DFT results

Crystal  Space group  System  Method  Result  measured
V3Zn6Al2Ga  C2/m  -2.25% biaxial strain in the (001) plane, other dimensions held  DFT (r2SCAN)  electronic DOS in a window of about ±0.4 eV centered on the Fermi energy 0.312 states/eV per atom; E(ε) − E(0) 15.34 meV/atom; mean in-plane stress σ_∥ (positive = tensile) -8.506 GPa  -
PdAu3  Fmmm  -  hybrid DFT (HSE06)  electronic DOS in a window of about ±0.4 eV centered on the Fermi energy 0.239 states/eV per atom  -
intermetallic Pt2CuAl  P4/mbm, no. 127  in the Pt2PdAl lattice  DFT (r2SCAN)  electronic DOS in a window of about ±0.4 eV centered on the Fermi energy 0.364 states/eV per atom  -
NbV5In2  I4/mmm  -  DFT (r2SCAN)  electronic DOS in a window of about ±0.4 eV centered on the Fermi energy 0.752 states/eV per atom; ω_max(Γ) of the simulation cell 293.4 cm^-1; E_mix (ref. Nb3In and V3In, both P4/mmm) 31.22 meV/atom  -
La3P2S  C2/m, no. 12  -  DFT-PBEsol  electronic DOS in a window of about ±0.4 eV centered on the Fermi energy 0.312 states/eV per atom  -
intermetallic Nb3MoW  Cmcm, no. 63  -  DFT (r2SCAN)  electronic DOS in a window of about ±0.4 eV centered on the Fermi energy 0.856 states/eV per atom; ω_max(Γ) of the simulation cell 243.8 cm^-1; E_mix (ref. Nb3Mo2 and Nb3W2, both I4/mmm) 1.316 meV/atom  -
HfZrAu4Cu2Zn4  C2/m, no. 12  -  AM05  electronic DOS in a window of about ±0.4 eV centered on the Fermi energy 0.480 states/eV per atom  -
intermetallic Ti6Rh2Mn3Co  I4mm, no. 107  -  DFT (r2SCAN)  electronic DOS in a window of about ±0.4 eV centered on the Fermi energy 0.476 states/eV per atom; polycrystalline shear modulus in the Voigt-Reuss-Hill approximation 93.08 GPa; Young's modulus E in the Hill approximation 241.9 GPa; ω_max(Γ) of the simulation cell 363.2 cm^-1; E_mix (ref. Ti3RhCo2 and Ti3RhMn2, both P4/mmm) -6.033 meV/atom; Poisson's ratio (Voigt–Reuss–Hill average) 0.299  -
Ga7P2Bi4Sb  R3m  -  r2SCAN+rVV10  electronic DOS in a window of about ±0.4 eV centered on the Fermi energy 0.080 states/eV per atom  -
intermetallic HfVPt2  Imma, no. 74  -  hybrid DFT (HSE06)  electronic DOS in a window of about ±0.4 eV centered on the Fermi energy 0.545 states/eV per atom; ω_max(Γ) of the simulation cell 253.7 cm^-1  -
intermetallic Sc3Ti3Ru2Al4  I4/mmm, no. 139  [100], [001] shear strain component = +4.5%  HISS  electronic DOS in a window of about ±0.4 eV centered on the Fermi energy 0.455 states/eV per atom; E(ε) − E(0) 10.73 meV/atom; shearing stress (τ) 4.740 GPa  -
intermetallic Mg5CdZn4Sn2  I4/mmm, no. 139  biaxially strained by +1.6% in the (001) plane  DFT-PBEsol  electronic DOS in a window of about ±0.4 eV centered on the Fermi energy 0.350 states/eV per atom; E(ε) − E(0) 1.599 meV/atom; mean in-plane stress σ_∥ (positive = tensile) 1.031 GPa  -
intermetallic HfTi5Mo2Ga4  C2/m, no. 12  biaxially strained by +0.8% in the (001) plane  optB88-vdW  electronic DOS in a window of about ±0.4 eV centered on the Fermi energy 0.634 states/eV per atom  -
Sn  Cmcm, no. 63  -  DFT-PBEsol  electronic DOS in a window of about ±0.4 eV centered on the Fermi energy 0.092 states/eV per atom; polycrystalline shear modulus in the Voigt-Reuss-Hill approximation 17.77 GPa; Young's modulus E in the Hill approximation 45.81 GPa; Poisson's ratio (Voigt–Reuss–Hill average) 0.289; Vickers hardness H_V from an empirical formula 2.683 GPa; v_L (polycrystal) 3.379 km/s  Sn (I41/amd): Poisson's ratio 0.34 (298 K), longitudinal speed of sound 3.32 km/s (293 K, isotropic solid); Sn (body-centred tetragonal, I41/amd): Knoop hardness 7 kgf/mm²; Sn (β, I41/amd): shear modulus 18.4 GPa (293 K), Young's modulus 50 GPa
intermetallic TaNbWMn  Imm2, no. 44  -  r2SCAN+rVV10  electronic DOS in a window of about ±0.4 eV centered on the Fermi energy 0.621 states/eV per atom  -
manganese gallium tin silicide (Mn6Ga2SnSi3)  Cmmm, no. 65  -  DFT-PBEsol  electronic DOS in a window of about ±0.4 eV centered on the Fermi energy 0.820 states/eV per atom; electron spin polarization in an energy window around E_F -49.97 %; polycrystalline shear modulus in the Voigt-Reuss-Hill approximation 44.93 GPa; Young's modulus E in the Hill approximation 123.4 GPa; ω_max(Γ) of the simulation cell 357.2 cm^-1; largest on-site spin moment 1.801 μ_B  -
intermetallic Pd6CuAu2Zn3  Cmmm, no. 65  at a pressure of 10 GPa  LDA (VWN)  electronic DOS in a window of about ±0.4 eV centered on the Fermi energy 0.284 states/eV per atom  -
intermetallic RuIr3  Pm-3m, no. 221  -  DFT (LDA)  electronic DOS in a window of about ±0.4 eV centered on the Fermi energy 0.907 states/eV per atom  -
HfZr3Ta4N4  I4mm  -  r2SCAN+SOC  electronic DOS in a window of about ±0.4 eV centered on the Fermi energy 0.419 states/eV per atom  -
intermetallic IrPt3Rh4  R-3m, no. 166  -  DFT-PBEsol  electronic DOS in a window of about ±0.4 eV centered on the Fermi energy 1.456 states/eV per atom; polycrystalline shear modulus in the Voigt-Reuss-Hill approximation 142.7 GPa; Young's modulus E in the Hill approximation 370.4 GPa; C11 509.3 GPa; C12 217.6 GPa; C13 190.3 GPa  -
SnGe3Te4  P3m1, no. 156  -  DFT (LDA)  electronic DOS in a window of about ±0.4 eV centered on the Fermi energy 0.142 states/eV per atom  -
1T-PdTe2  -  -  DFT-PBEsol  electronic DOS in a window of about ±0.4 eV centered on the Fermi energy 0.484 states/eV per atom  -
InBiS2  C2/m  at 4 GPa  optB88-vdW  electronic DOS in a window of about ±0.4 eV centered on the Fermi energy 0.128 states/eV per atom  -
barium indium gallium oxide (Ba6InGaO10)  I-42m, no. 121  -  r2SCAN+D3(BJ)  electronic DOS in a window of about ±0.4 eV centered on the Fermi energy 1.068 states/eV per atom  -
tungsten molybdenum nitride (W5MoN6)  P-6m2, no. 187  -  BEEF-vdW  electronic DOS in a window of about ±0.4 eV centered on the Fermi energy 0.557 states/eV per atom  -
Pd2Al3Sn  Pn-3m  -  DFT-PBEsol  electronic DOS in a window of about ±0.4 eV centered on the Fermi energy 0.350 states/eV per atom; polycrystalline shear modulus in the Voigt-Reuss-Hill approximation 40.35 GPa; Young's modulus E in the Hill approximation 108.6 GPa; ω_max(Γ) of the simulation cell 273.2 cm^-1; Poisson's ratio (Voigt–Reuss–Hill average) 0.345; v_L (polycrystal) 5.222 km/s  -
Ca2Os2SiGeC  Cm, no. 8  -  DFT (r2SCAN)  electronic DOS in a window of about ±0.4 eV centered on the Fermi energy 0.331 states/eV per atom; ω_max(Γ) of the simulation cell 926.9 cm^-1; E_mix (ref. Ca2Os2Ge2C and Ca2Os2Si2C, both C2/m) -2.118 meV/atom  -
intermetallic ScPt2Zn3  Cmmm, no. 65  -  r2SCAN+SOC  electronic DOS in a window of about ±0.4 eV centered on the Fermi energy 0.484 states/eV per atom  -
SnGeC4  P3m1, no. 156  -  DFT (LDA)  electronic DOS in a window of about ±0.4 eV centered on the Fermi energy 0.170 states/eV per atom  -
Y6SbAs3Se2  C2, no. 5  -  DFT-PBEsol  electronic DOS in a window of about ±0.4 eV centered on the Fermi energy 0.289 states/eV per atom; polycrystalline shear modulus in the Voigt-Reuss-Hill approximation 51.66 GPa; Young's modulus E in the Hill approximation 127.6 GPa; ω_max(Γ) of the simulation cell 222.6 cm^-1; E_mix (ref. Y3Sb2Se and Y3As2Se, both Immm) 10.12 meV/atom; Poisson's ratio (Voigt–Reuss–Hill average) 0.235  -
HfPt4Se9Te  P3m1  -  DFT (LDA)  electronic DOS in a window of about ±0.4 eV centered on the Fermi energy 0.286 states/eV per atom  -
intermetallic Mg6Hf2ZrIn3  C2/m, no. 12  -  DFT-PBEsol  electronic DOS in a window of about ±0.4 eV centered on the Fermi energy 0.448 states/eV per atom  -